Relaxed structures from a DFT study of the reaction O-H* + ZrCp(NMe2)3 → O-Zr(C5H5)(NMe2)2* + HNMe2 (first ligand exchange) on Si(100)-(2×1), with one OH and one H on each dimer, and every OH on the same side of the row

They can include metastable forms, forms that only their symmetry keeps from distorting, and reference structures, such as a clean host or a free molecule. Many lattices were held, and may come from another functional. Learned potentials proposed many of the starting structures, and made any amorphous part.

A slab (11 C, 47 H, 3 N, 4 O, 56 Si and 1 Zr atoms), relaxed in r2SCAN+rVV10 with the first 32 atoms held:
122
Lattice="10.8715 0 0 0 10.8715 0 0 0 32.5" pbc="T T F"
H 0.806 0.806 6.005
H 6.239 0.804 6
H 1.912 1.912 6.005
H 7.35 1.914 6
H 3.524 3.524 6.005
H 8.957 3.522 6
H 4.63 4.63 6.005
H 10.068 4.632 6
H 0.804 6.239 6
H 6.242 6.242 6.005
H 7.348 7.348 6.005
H 1.914 7.35 6
H 3.522 8.957 6
H 8.959 8.959 6.005
H 4.632 10.068 6
H 10.066 10.066 6.005
Si 0 0 6.928
Si 5.436 0 6.928
Si 2.718 2.718 6.928
Si 8.154 2.718 6.928
Si 0 5.436 6.928
Si 5.436 5.436 6.928
Si 2.718 8.154 6.928
Si 8.154 8.154 6.928
Si 4.077 1.359 8.287
Si 9.513 1.359 8.287
Si 1.359 4.077 8.287
Si 6.795 4.077 8.287
Si 4.077 6.795 8.287
Si 9.513 6.795 8.287
Si 1.359 9.513 8.287
Si 6.795 9.513 8.287
Si 8.133 0.024 9.643
Si 5.457 2.693 9.644
Si 10.847 2.738 9.641
Si 8.186 5.406 9.639
Si 2.695 5.459 9.639
Si 0.017 8.134 9.643
Si 5.416 8.175 9.636
Si 2.734 10.861 9.644
Si 1.346 1.365 10.932
Si 4.068 4.071 10.916
Si 6.809 6.795 10.901
Si 9.514 9.519 10.925
Si 6.802 1.362 11.081
Si 9.51 4.06 11.084
Si 1.353 6.79 11.071
Si 4.085 9.524 11.059
Si 5.471 5.41 12.202
Si 8.155 8.151 12.232
Si 2.698 2.732 12.252
Si 0 10.867 12.259
Si 2.721 8.167 12.434
Si 8.171 2.691 12.502
Si 0.005 5.415 12.471
Si 5.448 10.868 12.469
Si 4.166 6.731 13.621
Si 4.002 1.425 13.693
Si 6.734 4.135 13.73
Si 9.451 6.85 13.694
Si 6.879 9.447 13.728
Si 1.313 9.575 13.718
Si 9.588 1.255 13.777
Si 1.405 4.005 13.775
Si 2.232 0.504 14.928
Si 4.887 3.238 14.888
Si 3.249 4.983 14.872
Si 7.646 5.96 14.908
Si 5.915 7.642 14.891
Si 10.402 8.615 14.907
Si 0.486 2.206 15.039
Si 8.682 10.298 15.009
H 7.219 1.967 16.127
H 8.649 3.023 16.082
H 2.694 0.101 16.292
H 5.106 2.913 16.328
H 8.011 5.654 16.327
H 10.768 8.226 16.306
O 5.326 7.952 16.43
O 2.987 5.494 16.45
O 0.052 2.594 16.556
O 8.277 10.489 16.582
C 7.87 2.62 16.734
H 3.568 6.223 16.707
H 5.877 8.535 16.965
H 8.501 0.497 17.081
H 7.239 3.456 17.07
H 10.558 5.162 17.201
H 0.708 10.55 17.426
H 1.747 4.019 17.605
H 1.027 6.22 17.668
N 8.451 1.89 17.847
C 0.37 5.419 18.017
H 6.668 0.846 18.313
C 0.639 0.124 18.409
N 1.153 4.23 18.406
Zr 10.438 2.415 18.541
H 2.537 1.273 18.576
H 8.33 4.479 18.579
C 7.396 1.524 18.787
H 10.667 5.761 18.876
C 1.596 0.967 19.015
H 6.842 2.406 19.136
H 9.516 10.298 19.089
H 2.624 5.459 19.321
C 10.415 10.864 19.294
C 2.038 4.556 19.531
H 7.809 1.021 19.664
H 2.726 3.728 19.712
C 8.535 4.532 19.654
H 8.789 5.582 19.882
N 9.587 3.616 20.05
H 7.591 4.318 20.183
C 1.09 1.356 20.281
H 1.436 4.723 20.426
C 10.695 0.748 20.454
H 1.586 2.003 20.991
H 10.042 0.868 21.307
C 9.844 3.779 21.462
H 10.131 4.818 21.708
H 10.649 3.127 21.806
H 8.947 3.556 22.066

A slab (11 C, 47 H, 3 N, 4 O, 56 Si and 1 Zr atoms), relaxed in r2SCAN+rVV10 with the first 32 atoms held:
122
Lattice="10.8715 0 0 0 10.8715 0 0 0 32.5" pbc="T T F"
H 0.806 0.806 6.005
H 6.239 0.804 6
H 1.912 1.912 6.005
H 7.35 1.914 6
H 3.524 3.524 6.005
H 8.957 3.522 6
H 4.63 4.63 6.005
H 10.068 4.632 6
H 0.804 6.239 6
H 6.242 6.242 6.005
H 7.348 7.348 6.005
H 1.914 7.35 6
H 3.522 8.957 6
H 8.959 8.959 6.005
H 4.632 10.068 6
H 10.066 10.066 6.005
Si 0 0 6.928
Si 5.436 0 6.928
Si 2.718 2.718 6.928
Si 8.154 2.718 6.928
Si 0 5.436 6.928
Si 5.436 5.436 6.928
Si 2.718 8.154 6.928
Si 8.154 8.154 6.928
Si 4.077 1.359 8.287
Si 9.513 1.359 8.287
Si 1.359 4.077 8.287
Si 6.795 4.077 8.287
Si 4.077 6.795 8.287
Si 9.513 6.795 8.287
Si 1.359 9.513 8.287
Si 6.795 9.513 8.287
Si 8.133 0.023 9.643
Si 5.457 2.692 9.644
Si 10.846 2.739 9.64
Si 8.185 5.406 9.639
Si 2.695 5.459 9.639
Si 0.016 8.133 9.643
Si 5.416 8.175 9.636
Si 2.734 10.861 9.644
Si 1.346 1.366 10.93
Si 4.067 4.07 10.916
Si 6.809 6.796 10.902
Si 9.512 9.518 10.926
Si 6.803 1.362 11.08
Si 9.51 4.061 11.084
Si 1.351 6.788 11.07
Si 4.085 9.524 11.059
Si 5.47 5.41 12.201
Si 8.154 8.151 12.237
Si 2.697 2.732 12.252
Si 0.001 10.867 12.256
Si 2.721 8.165 12.431
Si 8.171 2.692 12.502
Si 0.004 5.414 12.473
Si 5.448 10.868 12.468
Si 4.163 6.729 13.62
Si 4.002 1.425 13.69
Si 6.732 4.135 13.729
Si 9.451 6.849 13.697
Si 6.877 9.448 13.733
Si 1.314 9.574 13.714
Si 9.59 1.256 13.774
Si 1.403 4.002 13.779
Si 2.237 0.5 14.925
Si 4.886 3.237 14.887
Si 3.247 4.981 14.875
Si 7.643 5.96 14.909
Si 5.909 7.64 14.891
Si 10.404 8.616 14.904
Si 0.487 2.199 15.041
Si 8.686 10.3 15.006
H 7.227 1.977 16.132
H 8.648 3.044 16.094
H 2.706 0.094 16.286
H 5.107 2.909 16.326
H 8.003 5.653 16.328
H 10.773 8.232 16.304
O 5.31 7.937 16.43
O 2.986 5.492 16.453
O 0.054 2.579 16.558
O 8.291 10.496 16.581
C 7.872 2.632 16.743
H 3.57 6.219 16.71
H 5.865 8.499 16.983
H 8.516 0.503 17.074
H 7.233 3.461 17.084
H 10.519 5.089 17.088
H 0.751 10.57 17.421
H 1.733 4.04 17.618
H 0.937 6.211 17.551
N 8.458 1.9 17.852
C 0.292 5.405 17.913
H 6.668 0.861 18.297
C 0.677 0.139 18.405
N 1.099 4.262 18.385
Zr 10.439 2.418 18.548
H 2.561 1.312 18.575
H 8.293 4.481 18.632
H 10.549 5.769 18.735
C 7.407 1.516 18.787
C 1.624 0.993 19.013
H 9.564 10.286 19.084
H 6.867 2.392 19.172
H 2.499 5.568 19.304
C 10.456 10.862 19.29
C 1.924 4.662 19.531
H 7.823 0.979 19.644
C 8.517 4.522 19.703
H 2.618 3.859 19.784
H 8.773 5.57 19.941
N 9.578 3.604 20.07
H 7.584 4.302 20.248
C 1.114 1.371 20.281
H 1.275 4.856 20.388
C 10.727 0.747 20.453
H 1.604 2.02 20.994
H 10.074 0.852 21.308
C 9.833 3.737 21.486
H 10.649 3.093 21.815
H 10.097 4.774 21.76
H 8.939 3.481 22.083

A slab (11 C, 47 H, 3 N, 4 O, 56 Si and 1 Zr atoms), relaxed in r2SCAN+rVV10 with the first 32 atoms held:
122
Lattice="10.8715 0 0 0 10.8715 0 0 0 32.5" pbc="T T F"
H 0.806 0.806 6.005
H 6.239 0.804 6
H 1.912 1.912 6.005
H 7.35 1.914 6
H 3.524 3.524 6.005
H 8.957 3.522 6
H 4.63 4.63 6.005
H 10.068 4.632 6
H 0.804 6.239 6
H 6.242 6.242 6.005
H 7.348 7.348 6.005
H 1.914 7.35 6
H 3.522 8.957 6
H 8.959 8.959 6.005
H 4.632 10.068 6
H 10.066 10.066 6.005
Si 0 0 6.928
Si 5.436 0 6.928
Si 2.718 2.718 6.928
Si 8.154 2.718 6.928
Si 0 5.436 6.928
Si 5.436 5.436 6.928
Si 2.718 8.154 6.928
Si 8.154 8.154 6.928
Si 4.077 1.359 8.287
Si 9.513 1.359 8.287
Si 1.359 4.077 8.287
Si 6.795 4.077 8.287
Si 4.077 6.795 8.287
Si 9.513 6.795 8.287
Si 1.359 9.513 8.287
Si 6.795 9.513 8.287
Si 8.127 0.018 9.641
Si 5.452 2.683 9.641
Si 10.855 2.741 9.642
Si 8.182 5.424 9.64
Si 2.692 5.455 9.639
Si 0.011 8.128 9.643
Si 5.415 8.182 9.642
Si 2.75 10.857 9.642
Si 1.376 1.371 10.92
Si 4.063 4.059 10.91
Si 6.811 6.816 10.914
Si 9.49 9.498 10.924
Si 6.781 1.34 11.079
Si 9.52 4.084 11.069
Si 1.354 6.793 11.07
Si 4.09 9.527 11.081
Si 5.465 5.409 12.17
Si 0.027 10.84 12.19
Si 2.717 2.723 12.28
Si 8.13 8.172 12.295
Si 8.154 2.709 12.432
Si 2.726 8.155 12.442
Si 0.004 5.437 12.482
Si 5.445 10.858 12.525
Si 9.591 1.263 13.621
Si 4.176 6.706 13.608
Si 6.731 4.132 13.674
Si 9.447 6.864 13.731
Si 1.294 9.566 13.702
Si 4.012 1.429 13.764
Si 1.421 4.029 13.779
Si 6.846 9.437 13.853
Si 2.18 0.502 14.919
Si 0.45 2.186 14.9
Si 4.941 3.258 14.92
Si 3.257 4.99 14.921
Si 7.659 5.899 14.908
Si 10.383 8.655 14.938
Si 5.89 7.555 14.977
Si 8.711 10.406 14.952
H 2.444 0.128 16.34
H 5.35 2.983 16.329
H 8.034 5.457 16.285
H 10.774 8.305 16.338
O 10.671 2.438 16.427
O 8.434 0.12 16.487
O 2.946 5.56 16.454
O 5.185 7.676 16.468
H 5.941 0.511 16.605
H 9.031 0.843 16.732
H 3.55 6.29 16.678
H 0.318 2.973 17.037
H 4.682 10.198 16.987
C 5.163 0.245 17.338
H 4.41 1.049 17.328
H 5.713 7.752 17.333
H 8.107 7.614 17.406
H 2.859 8.799 17.581
H 7.844 9.233 18.087
H 6.654 5.719 18.208
C 7.835 8.166 18.322
H 7.229 1.526 18.369
N 5.742 0.064 18.652
C 2.962 8.743 18.657
N 6.523 7.752 18.824
H 3.473 6.6 18.976
C 6.442 1.255 19.087
C 6.52 6.324 19.117
H 8.63 7.964 19.056
H 5.762 2.121 19.162
H 2.548 10.829 19.312
C 3.303 7.583 19.393
H 5.584 6.022 19.59
C 2.802 9.809 19.569
Zr 5.304 9.24 19.71
H 7.342 6.06 19.801
H 6.908 1.094 20.062
C 3.338 7.925 20.764
C 3.036 9.304 20.874
H 7.664 7.962 21.37
N 6.319 9.568 21.462
H 3.573 7.261 21.585
H 2.987 9.869 21.796
H 5.118 0.377 21.874
C 7.355 8.753 22.057
H 8.245 9.355 22.3
C 5.882 10.622 22.35
H 6.718 0.416 22.621
H 7.017 8.279 22.993
H 5.457 10.229 23.289

A slab (11 C, 47 H, 3 N, 4 O, 56 Si and 1 Zr atoms), relaxed in r2SCAN+rVV10 with the first 32 atoms held:
122
Lattice="10.8715 0 0 0 10.8715 0 0 0 32.5" pbc="T T F"
H 0.806 0.806 6.006
H 6.239 0.804 6
H 1.912 1.912 6.006
H 7.35 1.914 6
H 3.524 3.524 6.006
H 8.957 3.522 6
H 4.63 4.63 6.006
H 10.068 4.632 6
H 0.804 6.239 6
H 6.242 6.242 6.006
H 7.348 7.348 6.006
H 1.914 7.35 6
H 3.522 8.957 6
H 8.959 8.959 6.006
H 4.632 10.068 6
H 10.066 10.066 6.006
Si 0 0 6.928
Si 5.436 0 6.928
Si 2.718 2.718 6.928
Si 8.154 2.718 6.928
Si 0 5.436 6.928
Si 5.436 5.436 6.928
Si 2.718 8.154 6.928
Si 8.154 8.154 6.928
Si 4.077 1.359 8.287
Si 9.513 1.359 8.287
Si 1.359 4.077 8.287
Si 6.795 4.077 8.287
Si 4.077 6.795 8.287
Si 9.513 6.795 8.287
Si 1.359 9.513 8.287
Si 6.795 9.513 8.287
Si 8.134 0.026 9.64
Si 5.463 2.698 9.644
Si 10.845 2.739 9.644
Si 8.177 5.406 9.642
Si 2.698 5.458 9.638
Si 0.024 8.134 9.642
Si 5.414 8.174 9.639
Si 2.731 10.856 9.646
Si 1.343 1.359 10.932
Si 4.081 4.083 10.916
Si 6.795 6.787 10.911
Si 9.519 9.523 10.916
Si 6.811 1.369 11.077
Si 9.505 4.062 11.086
Si 1.358 6.788 11.07
Si 4.078 9.517 11.066
Si 2.72 2.724 12.225
Si 5.449 5.428 12.245
Si 8.171 8.14 12.207
Si 10.858 0.002 12.269
Si 5.454 0.002 12.449
Si 8.166 2.701 12.517
Si 0.002 5.419 12.465
Si 2.724 8.149 12.454
Si 4.025 1.432 13.683
Si 1.426 3.999 13.722
Si 4.148 6.732 13.711
Si 9.45 6.854 13.697
Si 6.89 9.441 13.673
Si 1.296 9.558 13.709
Si 9.588 1.273 13.809
Si 6.722 4.14 13.75
Si 2.261 0.471 14.885
Si 4.882 3.239 14.92
Si 3.195 4.96 14.936
Si 7.645 5.969 14.914
Si 5.941 7.683 14.911
Si 10.382 8.626 14.923
Si 0.57 2.193 14.978
Si 8.646 10.307 14.991
H 7.438 2.23 16.139
H 2.686 0.083 16.265
H 5.149 2.867 16.339
H 8.015 5.672 16.33
H 10.75 8.218 16.314
O 0.298 2.687 16.531
O 2.757 5.39 16.487
O 5.492 8.135 16.455
O 8.095 10.476 16.535
H 8.899 3.099 16.645
H 6.08 8.795 16.846
H 3.269 6.117 16.859
C 7.93 2.733 16.988
H 8.288 0.404 17.111
H 0.428 2.065 17.292
H 7.297 3.595 17.25
H 0.617 10.476 17.388
H 6.188 0.951 17.742
H 9.388 4.953 18.01
N 8.087 1.814 18.108
H 2.538 1.063 18.196
H 10.016 10.474 18.364
C 0.227 10.657 18.4
C 6.768 1.383 18.572
H 1.02 4.293 18.616
N 0.527 1.139 18.867
H 6.176 2.224 18.97
C 9.731 4.619 18.979
C 1.953 1.316 19.091
H 0.668 9.896 19.06
H 6.866 0.621 19.349
C 0.187 4.274 19.307
H 2.174 2.35 19.356
Zr 9.666 2.1 19.51
H 2.307 0.665 19.906
C 8.928 4.433 20.132
H 7.862 4.611 20.196
C 0.211 3.877 20.667
N 9.037 0.906 21.059
H 10.664 10.45 21.123
H 1.079 3.542 21.22
C 9.769 3.984 21.182
H 7.34 2.119 21.367
C 9.77 10.704 21.696
C 7.875 1.284 21.833
H 9.153 9.795 21.779
H 7.16 0.45 21.916
H 9.46 3.753 22.192
H 10.085 0.106 22.716
H 8.145 1.587 22.859
